{"formula": "Bi3SbTe6", "sg": "No. 8", "case": "ultrathin sheet, 2 layers", "xc": "r²SCAN+D4", "remark": "doubtful", "ionization energy [eV]": 4.95}
{"formula": "pyrite-type ZnSe2", "case": "(110) surface, 8.8 Å film", "xc": "DFT-PBEsol", "ionization energy [eV]": 5.19}
{"formula": "Mo3Ru6Co", "sg": "P3m1", "case": "Cr substituting for Mo (site 1 of 3), 11.1% Cr", "xc": "DFT-PBEsol", "density of states within about 0.4 eV of the Fermi level [states/eV per atom]": 1.016, "spin polarisation near the Fermi level [%]": -2.06, "net spin moment of the cell [μB]": 4.208, "largest spin moment on one atom [μB]": 1.327}
{"formula": "RuNi", "sg": "No. 166", "case": "Pd dopant on a Ni site (Pd_Ni), 1 in 16", "xc": "SevenNet-0 (machine-learned potential)", "substitution energy [eV]": 0.32}
{"formula": "Mg2CdO3", "sg": "No. 139", "case": "neutral O vacancy (V_O) (next to 4 Cd and 2 Mg), 30-atom cell", "xc": "DFT-PBEsol", "calculated widest gap near the Fermi level [eV]": 1.516, "calculated gap between filled and empty levels [eV]": 1.516}
{"formula": "Li3As", "sg": "P6/mmm", "case": "(11-20) surface, 11.3 Å film", "xc": "DFT-PBEsol", "ionization energy [eV]": 4.00}
{"formula": "SbVTe4", "case": "ultrathin sheet", "xc": "DFT-HSE06", "remark": "doubtful: this k-mesh is coarse for a metal", "work function [eV]": 5.09}
{"formula": "WMoSi4", "sg": "No. 12", "case": "(100) surface, 15.6 Å film", "xc": "MACE-MPA-0 (machine-learned potential)", "surface energy [J/m2]": 2.22}
{"formula": "WSnO4", "sg": "No. 65", "case": "(100) surface, 13.6 Å film", "xc": "DFT-PBEsol", "calculated band gap [eV]": 0.00, "expt.": "bulk WSnO4 (β, P213): band gap 2.7 eV (approximate)"}
{"formula": "BeZn2S2Te", "sg": "Imm2", "case": "(010) surface, 5.9 Å film", "xc": "PBE+D3(BJ)", "ionization energy [eV]": 4.86}
{"formula": "GaInN2", "sg": "No. 156", "case": "neutral N self-interstitial (N_i), 36-atom cell", "xc": "DFT-PBEsol", "calculated gap between filled and empty levels [eV]": 0.000}
{"formula": "In4AlGa3O12", "sg": "R3", "xc": "DFT-r2SCAN", "mean electron effective mass [m_e]": 0.22}
{"formula": "In2GaAlN4", "sg": "No. 156", "case": "(11-20) surface, 8.4 Å film", "xc": "HSE06@PBE", "calculated smallest direct gap [eV]": 1.650}
{"formula": "WMoSe2S2", "sg": "P3m1", "case": "Bi substituting for S (site 2 of 4), 1 in 12", "xc": "r²SCAN+rVV10", "lattice constant a [Å]": 3.244, "lattice constant c [Å]": 26.01, "mean distance from the doped site to its 3 nearest neighbours [Å]": 2.873, "change in volume per atom [%]": 2.173}
{"formula": "Ti2CoIrSb2", "sg": "P-4m2", "xc": "DFT-HSE06", "calculated band gap [eV]": 1.11}
{"formula": "Ag5Hg", "sg": "No. 156", "case": "Au dopant on an Ag site (Au_Ag) (site 6 of 10), 10% Au", "xc": "PBE+D3", "density of states within about 0.4 eV of the Fermi level [states/eV per atom]": 0.271}
{"formula": "Mo3Ir", "sg": "No. 131", "case": "W dopant on a Mo site (W_Mo) (site 2 of 2), under -1.2% of biaxial strain in the (001) plane, 1 in 24", "xc": "DFT-PBEsol", "density of states within about 0.4 eV of the Fermi level [states/eV per atom]": 1.041}
{"formula": "Cd2TeSe", "sg": "No. 115", "xc": "PET-OMAD-S (machine-learned potential)", "volume [Å³/atom]": 31.1}
{"formula": "inverse spinel MgGa2O4", "sg": "No. 74", "case": "Zn dopant on a Ga site (Zn_Ga) (4-fold site), 1 in 16", "xc": "DFT-r2SCAN", "lattice constant a [Å]": 5.811, "lattice constant b [Å]": 5.914, "lattice constant c [Å]": 8.269, "mean distance from the doped site to its 4 nearest neighbours [Å]": 1.954, "change in volume per atom [%]": 0.539}
{"formula": "MgCd4Te5", "sg": "No. 119", "xc": "MACE-MPA-0 (machine-learned potential)", "shear modulus (Hill average) [GPa]": 11.88, "Young's modulus (Hill average) [GPa]": 31.80, "elastic constant C11 [GPa]": 52.85, "elastic constant C12 [GPa]": 17.53, "elastic constant C13 [GPa]": 28.38, "elastic constant C33 [GPa]": 41.92}
{"formula": "CdHg2Te3", "sg": "No. 156", "xc": "DFT-PBEsol", "calculated band gap [eV]": 0.00}
{"formula": "CsKHI", "sg": "No. 99", "case": "Se dopant on an I site (Se_I), 1 in 8", "xc": "DFT (LDA)", "lattice constant a [Å]": 4.527, "lattice constant c [Å]": 7.411, "mean distance from the doped site to its 6 nearest neighbours [Å]": 3.217, "change in volume per atom [%]": -2.187}
{"formula": "Mo2Te3S", "sg": "No. 8", "case": "ultrathin sheet, 2 layers", "xc": "r²SCAN+rVV10", "cleavage energy [J/m2]": 0.38}
{"formula": "Fe3Co2Al", "sg": "No. 123", "case": "neutral C interstitial (C_i), 24-atom cell, from the pure elements", "xc": "DFT-PBEsol", "remark": "doubtful", "formation energy [eV]": 1.04}